DFT results

formula  symmetry  system  functional  remark  calculated energy band gap [eV]  experiment
(0001)-oriented cadmium oxide surface  P63/m, hexagonal  5.6 Å thick film  vdW-DF2  -  0.92  bulk CdO (phase not stated): band gap = 0.84 eV (low-temperature data where available)
NiAu2Zn3  -  (101) thin film, film thickness ~9 Å, plane indexed on the ordered lattice, Ag replacing the outermost Au atoms  hybrid DFT (HSE06)  -  0.00  -
Y3NiGa3Si2  P-62m, hexagonal  -  hybrid DFT (HSE06)  -  0.00  -
NaScAs2O7  C2, monoclinic  -  DFT (r2SCAN)  -  4.47  -
V3CrAl5  Imm2, orthorhombic  -  vdW-DF2  doubtful: the cell isn't fully relaxed  0.00  -
Ca2PdAu  P21/m  (010) surface, 6.7 Å film  hybrid DFT (HSE06)  -  0.00  -
(101)-oriented Ti2Rh4Ni2B surface  I4/mmm, tetragonal  8.8 Å thick film  hybrid DFT (HSE06)  -  0.00  -
K4Au2PBi  Amm2, orthorhombic  -  DFT (r2SCAN)  -  1.24  -